surface-fluorinated monoclinic HfO2(-111) (F areal density 18.3 nm⁻²), one impact of a neutral 25 eV Ar atom, incident at 30° from the normal, on a line that passes 1.02 Å from F 1.2 Å above the top and 1.97 Å from F 1.0 Å above the top, slab at 0 K, depths below the host's highest atom, negative above it
functional: r²SCAN molecular dynamics
remark: one trajectory, not a mean
distance from the projectile to the nearest atom at 1.2 fs: 3.27 angstrom
distance from the projectile to the nearest atom at 7.1 fs: 2.93 angstrom
distance from the projectile to the nearest atom at 13 fs: 2.69 angstrom
distance from the projectile to the nearest atom at 18.9 fs: 2.12 angstrom
distance from the projectile to the nearest atom at 25 fs: 1.73 angstrom
distance from the projectile to the nearest atom at 27.5 fs: 1.69 angstrom

single-layer WSe2, one impact of a neutral 25 eV Kr atom, incident along the normal, on a line that passes 0.51 Å from Se at the top and 1.48 Å from W 1.7 Å below the top, slab at 0 K, depths below the host's highest atom, negative above it
functional: r²SCAN molecular dynamics
remark: one trajectory, not a mean
distance from the projectile to the nearest atom at 73.6 fs: 2.51 angstrom
distance from the projectile to the nearest atom at 107 fs: 2.89 angstrom
distance from the projectile to the nearest atom at 135.2 fs: 3.26 angstrom
distance from the projectile to the nearest atom at 161.4 fs: 3.69 angstrom
distance from the projectile to the nearest atom at 187.3 fs: 4.31 angstrom

initially adsorbate-free p(2×2) asymmetric-dimer Si(100) slab with F added at an areal density of 13.5 nm⁻², one impact of a neutral 15 eV Ar atom, incident along the normal, aimed at a point 0.1 Å from the highest atom, which is F, on a line that passes 0.10 Å from F 1.0 Å above the top and 1.01 Å from Si 0.2 Å below the top, slab at 0 K, depths below the host's highest atom, negative above it
functional: r²SCAN molecular dynamics
remark: one trajectory, not a mean
distance from the projectile to the nearest atom at 96.7 fs: 2.66 angstrom
distance from the projectile to the nearest atom at 138 fs: 2.69 angstrom
distance from the projectile to the nearest atom at 180 fs: 2.34 angstrom
distance from the projectile to the nearest atom at 222 fs: 3.00 angstrom
distance from the projectile to the nearest atom at 294 fs: 3.57 angstrom
distance from the projectile to the nearest atom at 330 fs: 4.12 angstrom

clean MgO(100), one impact of a neutral 50 eV Ar atom, incident along the normal, on a line that passes 0.62 Å from O at the top and 1.48 Å from Mg at the top, slab at 0 K, depths below the host's highest atom, negative above it
functional: r²SCAN molecular dynamics
remark: one trajectory, not a mean
distance from the projectile to the nearest atom at 0.8 fs: 3.82 angstrom
distance from the projectile to the nearest atom at 5 fs: 3.18 angstrom
distance from the projectile to the nearest atom at 9.2 fs: 2.55 angstrom
distance from the projectile to the nearest atom at 13.4 fs: 1.95 angstrom
distance from the projectile to the nearest atom at 18 fs: 1.51 angstrom
distance from the projectile to the nearest atom at 20.1 fs: 1.45 angstrom